At the an optimally tuned hybrid (PBE-based) level, MgInO$_5$P in Pnma, No. 62 shows a tuned short-range exact-exchange admixture of 28.0 % and a WF spread Ω for the orbital used to tune the hybrid of 2.02 Å².